## B2 Mo2 Zn1 [P4/mbm, tetragonal]
r2SCAN results
mean atomic volume: 10.9 A^3/atom

## Ti3Co4Sb3 [Imm2]
r2SCAN results
mean atomic volume: 15.6 A^3/atom

## trigonal LiNi<sub>16</sub>Si<sub>24</sub>Te<sub>8</sub> [P-3m1, trigonal]
r2SCAN results
mean atomic volume: 16.0 A^3/atom

## orthorhombic Zn<sub>2</sub>Ti<sub>3</sub>O<sub>8</sub> [Pmn2<sub>1</sub>, orthorhombic]
r2SCAN results
mean atomic volume: 10.7 A^3/atom

## trigonal Na<sub>2</sub>Mg<sub>2</sub>Zr<sub>8</sub>Cd<sub>3</sub>N<sub>4</sub> [P3m1, trigonal]
r2SCAN results
mean atomic volume: 19.4 A^3/atom

## monoclinic Li<sub>29</sub>MgZnO(CN<sub>2</sub>)<sub>15</sub>(NH<sub>2</sub>) [Cm, monoclinic]
r²SCAN+rVV10 results
mean atomic volume: 11.6 A^3/atom

## cubic Ni<sub>3</sub>In<sub>3</sub>Ga<sub>4</sub> [Im-3m, cubic]
r2SCAN results
mean atomic volume: 16.6 A^3/atom

## Ag24OS7Br8 [P-1]
r²SCANh results
mean atomic volume: 21.8 A^3/atom

## monoclinic Cs<sub>2</sub>Cu<sub>2</sub>MgI<sub>6</sub> [P2<sub>1</sub>/m, monoclinic]
r²SCAN+rVV10 results
mean atomic volume: 36.9 A^3/atom

## rhombohedral Ni<sub>6</sub>Cd<sub>2</sub>TlSn<sub>2</sub> [R-3m, rhombohedral]
r2SCAN results
mean atomic volume: 16.3 A^3/atom

## orthorhombic Zr<sub>3</sub>Re<sub>10</sub>N<sub>20</sub> [Pnnm, orthorhombic]
r2SCAN results
mean atomic volume: 11.5 A^3/atom

## rhombohedral Ca<sub>3</sub>MoO<sub>6</sub> [R-3, rhombohedral]
r²SCAN+rVV10 results
mean atomic volume: 13.7 A^3/atom

## GdW3(N3)24 [P3]
r²SCAN+rVV10 results
mean atomic volume: 14.7 A^3/atom

## tetragonal Ti<sub>2</sub>FeCd<sub>2</sub> [I4/mmm, tetragonal]
r2SCAN results
mean atomic volume: 17.2 A^3/atom

## triclinic Li<sub>2</sub>Mg<sub>2</sub>Hg<sub>3</sub>Al<sub>2</sub>S<sub>9</sub> [P1, triclinic]
r²SCAN+rVV10 results
mean atomic volume: 22.0 A^3/atom

## trigonal PbHg<sub>6</sub>As<sub>2</sub>S<sub>2</sub>F<sub>6</sub> [P3m1, trigonal]
r2SCAN results
mean atomic volume: 25.9 A^3/atom